[r2SCAN on HSE06 geometries] wurtzite AlN (P6_3mc), Zn–H complex (Zn_Al–H_i), charge -1, spin 1/2, about Cs symmetry, nucleus: N with 3 Al at 1.84 to 1.88 Å, 1 Zn at 2.04 Å and 1 H at 2.07 Å, 2.07 Å from the atom with the most spin, mean of 2 alike (remark: this charge is never the stable one; in a test radical the isotropic part was over 25% off the all-electron value): ¹⁴N Fermi contact hyperfine constant = 19.8 MHz, axial part b of the ¹⁴N hyperfine interaction (A∥ = a_iso + 2b) = 4.64 MHz